First-principles data

Task: estimate the PBEsol on r2SCAN geometries result for Fe solute in hafnium diboride [No. 191] (element-rich limits at μi = μi(pure element) or where a vacancy formation energy reaches zero, other compounds neglected) (remark: the same calculation in r2SCAN missed its lab check; may not be converged with the cell's size; this route is in doubt).
Answer: activation energy for Hf-vacancy-mediated diffusion at equilibrium under Hf-rich conditions, referenced to the most stable site 11.92 eV and B-rich equilibrium activation enthalpy of diffusion via V_Hf, with its most stable site as the zero of energy 7.02 eV